ZrTi2Co6Ge3 (Immm) / PET-OMat-S (machine-learned potential) / volume per atom 13.0 A^3/atom
SnGa2GeSe2 (R3m, no. 160) / rVV10 / lattice parameter a 4.100 Å / lattice parameter c 34.18 Å / theoretical density 4.892 g/cm3 / average nearest-neighbor distance 2.552 Å
InAg2 (Cmcm, no. 63) / r²SCAN / volume per atom 18.9 A^3/atom
omega-phase Ti, -0.75% uniaxial strain along [0001] / HSEsol / theoretical electronic band gap 0.00 eV; vs experiment: unstrained Ti (P63/mmc): band gap = 0 eV (a metal, no gap)
PbHgCu2S4 (I-42m, no. 121), +1% biaxial strain in the (001) plane / r2SCAN+rVV10 / volume per atom 22.0 A^3/atom
Y4GaInN6 (Cm, no. 8) / GGA-PBEsol (remark: doubtful) / ε∞ (isotropic average) 7.160 / n∞ (orientational average) 2.676
GaNa4Cl5 (C2/m, no. 12) / r²SCAN / volume per atom 23.2 A^3/atom
GaAsS4 (I-4, no. 82), at 1.5 GPa / HSE06+BSE / lowest direct exciton binding energy 0.515 eV / refractive index at 589 nm including excitonic effects 2.688
HfSnO3 (R3m, no. 160) / PET-MAD-S 1.6+D3(BJ) (machine-learned potential) / Hill-averaged shear modulus GH 53.44 GPa / Hill-averaged Young's modulus 141.2 GPa / stiffness matrix element C11 247.0 GPa / stiffness matrix element C12 129.1 GPa / stiffness matrix element C13 84.60 GPa / stiffness matrix element C33 153.0 GPa
Sr5Se4Te (I4/m, no. 87) / HSE / volume per atom 32.2 A^3/atom
AgLiNaSb (F-43m, no. 216) / PET-MAD-S 1.6 (machine-learned potential) / formation energy per atom -0.45 eV/atom
AlCd2AgTe4 (I-42m, no. 121), at 1.5 GPa / GGA-PBEsol (remark: doubtful) / ε∞ (isotropic average) 8.946 / n∞ (orientational average) 2.991
ZnCaOS (P63mc, no. 186) / r2SCAN+rVV10 / volume per atom 17.0 A^3/atom
Au2HPS4 (P1, no. 1), +2% biaxial strain in the (001) plane / r²SCAN (remark: without LO-TO splitting) / highest Γ-point phonon frequency 2606 cm⁻¹
Cd2Sn2As2BiSb (C2, no. 5) / HSE (remark: doubtful: the gap is so narrow that the bands may be crossed or inverted) / theoretical Eg (direct) 0.114 eV
Zn3CaBa2O3S3 (R3, no. 146), -4.5% biaxial strain in the (0001) plane, other dimensions held / MACE-MPA-0 (machine-learned potential) / energy difference ΔE with respect to the unstrained lattice 40.67 meV per atom / half-trace of the in-plane stress tensor (compression negative) -7.811 GPa
AlMnSi (I4/mmm, no. 139), on the lattice of MnGaSi / r²SCAN / lowest optical-branch frequency at the BZ center (negative for an imaginary mode) 131.9 cm⁻¹
HfSnPtS6 (P3m1) / r2SCAN+D3(BJ) / volume per atom 21.3 A^3/atom
Cu3La4Ge (Pmm2, no. 25), +0.8% biaxial strain in the (001) plane / PET-MAD-S 1.6 (machine-learned potential) / energy difference ΔE with respect to the unstrained lattice 0.684 meV per atom / half-trace of the in-plane stress tensor (compression negative) 0.556 GPa
Si5GeP8 (Cc, no. 9) / PET-MAD-S 1.6 (machine-learned potential) / Hill-averaged shear modulus GH 35.87 GPa / Hill-averaged Young's modulus 90.41 GPa / highest Gamma-point phonon wavenumber of the calculated cell 527.4 cm⁻¹ / mixing energy relative to Si3P4 and Ge3P4 in the P31c structure 1.500 meV per atom / polycrystalline Poisson's ratio ν (Hill average) 0.260 / longitudinal wave velocity of the polycrystalline aggregate 6.508 km/s
Ga5As2Sb3 (Imm2, no. 44) / GAM / volume per atom 28.8 A^3/atom
HgAlSc2 (Fm-3m, no. 225) / LDA / formation energy per atom -0.50 eV/atom
Zr3In2Ga (P4/mmm) / r²SCAN / formation energy per atom -0.49 eV/atom
Sn3Pt2S8Se2 (P3m1) / rVV10 / volume per atom 22.4 A^3/atom
PbCs2Sb2 (Ibam, no. 72) / GGA-PBEsol / volume per atom 47.2 A^3/atom
PtBa3O4 (I4/mmm, no. 139), +0.5% biaxial strain in the (001) plane / r2SCAN+SOC / energy difference ΔE with respect to the unstrained lattice 0.867 meV per atom / half-trace of the in-plane stress tensor (compression negative) 1.510 GPa
ZnCdMgS3 (Cm, no. 8) / r²SCAN / lowest optical-branch frequency at the BZ center (negative for an imaginary mode) 66.25 cm⁻¹ / mean κ_lat (T = 300 K) 9.689 W/(m K) / directionally averaged lattice thermal conductivity at 300 K without isotope scattering 9.955 W/(m K)
Cu2SrO2 (I41/amd, no. 141), -0.8% uniaxial strain along [110] / LDA / theoretical electronic band gap 1.63 eV; vs experiment: unstrained Cu2SrO2 (tetragonal, I41/amd): optical gap = 3.3 eV (direct, approximate)
Pt2TiSe5Te (Cm, no. 8), at 6 GPa / TPSS / electronic density of states near the Fermi level (within about 0.2 eV) 0.196 states/eV per atom
NbYO4 (P2/c, no. 13) / HISS / theoretical Eg (direct) 6.297 eV; vs experiment: NbYO4 (C2/c): optical gap = 4.4 eV (luminescence excitation spectrum)
PbSi3C6 (Cm, no. 8), at 10 GPa / r²SCAN / lattice parameter a 17.22 Å / unit cell dimension b 2.822 Å / lattice parameter c 4.357 Å / theoretical density 5.894 g/cm3 / average nearest-neighbor distance 1.734 Å / mean distance between the lead site and the 4 closest atoms 2.517 Å
BaAu2SiSe4 (I222) / HSE / hole effective mass (harmonic mean over directions) 0.457 m_e